First-principles data

Calculations on the O PKA in IGZO (layered, Ga/Zn-ordered structure, axes b < a < c, bonded to 2 Ga and 2 Zn, 182-atom cell at 0 K, kicked about 3° off [-100], 58° from pointing at a bonded neighbour, on a line that passes 0.5 Å from the Ga atom 3.9 Å ahead, one trajectory after a recoil of 24.8 eV) with r2SCAN meta-GGA (remark: not checked against measurements) yield a stored energy of the relaxed damage of 5.11 eV. Calculations on the W PKA in tungsten disulphide (2H polytype, bonded to 6 S, 150-atom cell at 0 K, at r2SCAN+rVV10's lattice, kicked along [-0.32 1 -0.68 -0.47], 16° from pointing at a bonded neighbour, on a line that passes 0.7 Å from the S atom 2.3 Å ahead) with r²SCAN molecular dynamics (remark: not checked against measurements) yield a stored defect energy after relaxation (18.8 eV PKA) of 9.55 eV and a stored defect energy after relaxation (20.6 eV PKA) of 9.55 eV. Calculations on the Ga PKA in gallium(III) phosphide in F4̄3m (bonded to 4 P, 144-atom cell at 0 K, kicked along [0.27 -0.77 1], 48° from pointing at a bonded neighbour, on a line that passes 0.9 Å from the Ga atom 3.8 Å ahead, one trajectory after a recoil of 13.1 eV) with RPBE on r²SCAN geometries (remark: not checked against measurements) yield a stored energy of the relaxed damage of 5.65 eV. Calculations on the Al PKA in aluminum arsenide in F4̄3m (bonded to 4 As, 144-atom cell at 0 K, kicked along [1 1 0.17], 28° from pointing at a bonded neighbour, on a line that passes 0.5 Å from the Al atom 4.0 Å ahead, one trajectory after a recoil of 17.2 eV) with PBEsol on r²SCAN geometries (remark: not checked against measurements) yield a stored energy of the relaxed damage of 4.61 eV. With PBEsol on r²SCAN geometries, we obtain for the Si PKA in silicon dioxide (α-quartz structure, bonded to 4 O, 180-atom cell at 0 K, kicked about 3° off [10-10], 50° from pointing at a bonded neighbour, on a line that passes 1.0 Å from the O atom 4.0 Å ahead, one trajectory after a recoil of 35.7 eV) (remark: not checked against measurements) a stored energy of the relaxed damage of 6.19 eV.